ReSeTe (P6$_3$mc)
functional: PBE+D3(BJ)
bulk elastic modulus: 46 GPa

fluorite-type CoSi$_2$ (Fm$\bar{3}$m), +1.6% biaxial strain in the (110) plane
functional: DFT-r2SCAN
remark: without LO-TO splitting
highest optical phonon frequency at Γ: 346 cm⁻¹